First-principles data

Calculations on a near-interface Si dangling bond with two Si and one Ge back-bonds at SiO2 on Si-strained Si0.5Ge0.5(001) (0.8 Å into the Si0.5Ge0.5 from interface 2, total charge 0, reaction: Si• + HCl → Si-Cl + H) with LC-ωPBE (remark: one path at one site in one model; a route with other bond changes is lower; the released atom ends up bonded, not free; not checked against measurements) yield a transition-state energy relative to the isolated neutral dangling bond and gas-phase HCl of 2.21 eV.